| formula | space group | system | functional | remark | result |
|---|---|---|---|---|---|
| Hf4TiAl3 | Fmmm | - | PBEsol+DMFT | - | largest lasting moment of a d shell in the paramagnet 0.473 μB; largest instantaneous moment of a d shell 1.670 μB; mass enhancement of the quasiparticles 1.159 |
| In2BiS4 | Imma | +3% uniaxial strain along [010] | PET-MAD-S 1.6 (machine-learned potential) | doubtful: it relaxed to a cell whose proportions differ from the given one's by over 8% | energy relative to the unstrained cell 2.241 meV/atom; uniaxial stress, positive in tension 1.101 GPa |